{"formula": "Si(100)-(2×1):Cl with one Cl per dimer Si atom", "case": "one impact of a neutral 25 eV Kr atom, incident along the normal, aimed at a point 0.1 Å from the highest Si atom, on a line that passes 0.75 Å from Cl 1.9 Å above the top and 0.10 Å from Si at the top, slab at 0 K, at the moment of the greatest force on the projectile", "xc": "PBEsol on r2SCAN geometries", "remark": "not checked against measurements; one trajectory, not a mean", "potential energy relative to the slab at rest and the projectile at infinity [eV]": 7.20}
{"formula": "hydroxylated monoclinic HfO2(-111), with 2.3 terminal OH and 2.3 bridging OH per nm²", "case": "one impact of a neutral 25 eV Ar atom, incident along the normal, on a line that passes 0.89 Å from O 1.8 Å below the top and 1.97 Å from O 1.3 Å below the top, slab at 0 K, at the moment of the greatest force on the projectile", "xc": "r²SCAN", "remark": "not checked against measurements; one trajectory, not a mean", "potential energy relative to the slab at rest and the projectile at infinity [eV]": 13.21}